amorphous 3:1:2 indium-gallium-zinc oxide, Zn atom (bonded to 4 O; 3.69 Å from the defect) at an O vacancy holding one H (charge +1; as H on metal; the missing O was bonded to 4 In; nearest metals In at 2.1 Å, In at 2.3 Å, In at 2.3 Å, In at 2.5 Å and Ga at 3.5 Å)
functional: r2SCAN
remark: such values missed their lab check; a learned potential made the glass; the sign means little, as η is near 1
quadrupole coupling C_Q of ⁶⁷Zn: 16.8 MHz
field-gradient asymmetry η: 0.98

amorphous 1:1:2 indium-gallium-zinc oxide, Zn atom (bonded to 3 O and 1 H; to 4 O without the defect; 1.84 Å from the defect) at an O vacancy holding two H (charge 0; as two H on metals; the missing O was bonded to 2 In and 2 Zn; nearest metals Zn at 2.1 Å, Zn at 2.2 Å, In at 2.2 Å, In at 2.5 Å and Zn at 3.5 Å)
functional: HSE06 on r2SCAN geometries
remark: such values missed their lab check; a learned potential made the glass
quadrupole coupling C_Q of ⁶⁷Zn: 35.9 MHz

amorphous-phase InGaZnO4, Zn atom (bonded to 4 O; 2.73 Å from the defect) at interstitial H (charge -1; as H on metal; nearest metals Zn at 1.7 Å, Ga at 1.7 Å, Zn at 2.7 Å, Ga at 3.2 Å and Ga at 3.2 Å)
functional: LAK on r2SCAN geometries
remark: such values missed their lab check; a learned potential made the glass; usually not the lowest form at this charge
quadrupole coupling C_Q of ⁶⁷Zn: -21.3 MHz

amorphous In-Ga-Zn oxide (In:Ga:Zn = 1:3:6), Zn atom (bonded to 4 O; 3.62 Å from the defect) (the higher in coupling of 2 such) at interstitial H (charge +1; as a hydroxyl; nearest metals Zn at 2.2 Å, Zn at 2.4 Å, Zn at 2.4 Å, Ga at 2.6 Å and Zn at 2.8 Å)
functional: r2SCAN
remark: such values missed their lab check; a learned potential made the glass; includes a lasting rearrangement of the glass
quadrupole coupling C_Q of ⁶⁷Zn: 31.3 MHz
field-gradient asymmetry η: 0.21

amorphous 1:3:2 indium-gallium-zinc oxide, Zn atom (bonded to 4 O; 3.81 Å from the defect) at an O vacancy holding two H (charge +2; as one H on metal and a hydroxyl; the missing O was bonded to 1 In, 1 Ga and 2 Zn; nearest metals Ga at 1.7 Å, Zn at 2.1 Å, Zn at 2.3 Å, In at 2.8 Å and Ga at 3.5 Å)
functional: HSE06 on r2SCAN geometries
remark: such values missed their lab check; a learned potential made the glass
quadrupole coupling C_Q of ⁶⁷Zn: 27.0 MHz

amorphous In-Ga-Zn oxide (In:Ga:Zn = 1:1:4), Zn atom (bonded to 4 O; 3.37 Å from the defect) at an O vacancy holding two H (charge 0; as two H on metals; the missing O was bonded to 4 Zn; nearest metals Zn at 1.9 Å, Zn at 2.0 Å, Zn at 2.1 Å, Zn at 2.1 Å and Zn at 3.7 Å)
functional: LAK on r2SCAN geometries
remark: such values missed their lab check; a learned potential made the glass; includes a lasting rearrangement of the glass
quadrupole coupling C_Q of ⁶⁷Zn: -18.3 MHz

amorphous InZnO_x (In/Zn = 1/3), Zn atom (bonded to 4 O; 3.70 Å from the defect) at an O vacancy (charge +2; the missing O was bonded to 4 Zn; nearest metals Zn at 2.4 Å, Zn at 2.5 Å, Zn at 2.5 Å, Zn at 2.6 Å and Zn at 2.8 Å)
functional: r2SCAN
remark: such values missed their lab check; a learned potential made the glass
quadrupole coupling C_Q of ⁶⁷Zn: 16.4 MHz
field-gradient asymmetry η: 0.20

amorphous 2:1:2 indium-gallium-zinc oxide, Zn atom (bonded to 4 O; 3.52 Å from the defect) at an O vacancy (charge +2; the missing O was bonded to 2 In, 1 Ga and 1 Zn; nearest metals Zn at 1.9 Å, Ga at 2.0 Å, In at 2.4 Å, In at 2.6 Å and Ga at 3.3 Å)
functional: HSE06 on r2SCAN geometries
remark: such values missed their lab check; a learned potential made the glass
quadrupole coupling C_Q of ⁶⁷Zn: 34.3 MHz

amorphous 3:1:1 indium-gallium-zinc oxide, Zn atom (bonded to 5 O; 2.06 Å from the defect) at an O vacancy holding one H (charge -1; as H on metal; the missing O was bonded to 2 In and 2 Zn; nearest metals Ga at 1.6 Å, In at 1.6 Å, Zn at 2.1 Å, Ga at 3.2 Å and Zn at 3.4 Å)
functional: LAK on r2SCAN geometries
remark: such values missed their lab check; a learned potential made the glass; it may ionize in a larger cell; metals trap two of the electrons, and in HSE06 such forms are almost never as stable as charge +1
quadrupole coupling C_Q of ⁶⁷Zn: -36.0 MHz

amorphous In-Ga-Zn oxide (In:Ga:Zn = 1:2:1), Zn atom (bonded to 5 O; 3.00 Å from the defect) at interstitial H (charge -1; as H on metal; nearest metals Zn at 1.7 Å, In at 2.0 Å, In at 2.6 Å, Zn at 3.0 Å and Ga at 3.1 Å)
functional: HSE06 on r2SCAN geometries
remark: such values missed their lab check; a learned potential made the glass; usually not the lowest form at this charge
quadrupole coupling C_Q of ⁶⁷Zn: -18.4 MHz

amorphous InZnO_x (In/Zn = 1/5), Zn atom (bonded to 5 O; 3.89 Å from the defect) at an O vacancy holding one H (charge +1; as H on metal; the missing O was bonded to 1 In and 3 Zn; nearest metals Zn at 1.9 Å, Zn at 2.0 Å, In at 2.4 Å, Zn at 2.8 Å and Zn at 3.1 Å)
functional: LAK on r2SCAN geometries
remark: such values missed their lab check; a learned potential made the glass
quadrupole coupling C_Q of ⁶⁷Zn: 21.5 MHz

amorphous In-Ga-Zn oxide (In:Ga:Zn = 4:2:3), Zn atom (bonded to 3 O; 3.50 Å from the defect) at an O vacancy holding one H (charge +1; as H on metal; the missing O was bonded to 2 In and 2 Zn; nearest metals Zn at 1.8 Å, Zn at 1.9 Å, In at 2.0 Å, In at 2.6 Å and In at 3.7 Å)
functional: LAK on r2SCAN geometries
remark: such values missed their lab check; a learned potential made the glass
quadrupole coupling C_Q of ⁶⁷Zn: 48.8 MHz

amorphous In-Ga-Zn oxide (In:Ga:Zn = 2:1:1), Zn atom (bonded to 4 O; 3.66 Å from the defect) at an O vacancy holding two H (charge +2; as one H on metal and a hydroxyl; the missing O was bonded to 1 In, 1 Ga and 2 Zn; nearest metals In at 1.8 Å, Zn at 2.0 Å, Zn at 2.2 Å, Ga at 2.4 Å and Zn at 3.6 Å)
functional: HSE06 on r2SCAN geometries
remark: such values missed their lab check; a learned potential made the glass; the sign means little, as η is near 1
quadrupole coupling C_Q of ⁶⁷Zn: 15.5 MHz

amorphous GaZnO_x (Ga/Zn = 1/2), Zn atom (bonded to 5 O; to 4 O without the defect; 2.42 Å from the defect) at an O vacancy holding two H (charge 0; as two H on metals; the missing O was bonded to 2 Ga and 1 Zn; nearest metals Ga at 1.8 Å, Zn at 2.0 Å, Zn at 2.5 Å, Zn at 2.6 Å and Zn at 3.5 Å)
functional: HSE06 on r2SCAN geometries
remark: such values missed their lab check; a learned potential made the glass; includes a lasting rearrangement of the glass
quadrupole coupling C_Q of ⁶⁷Zn: -14.2 MHz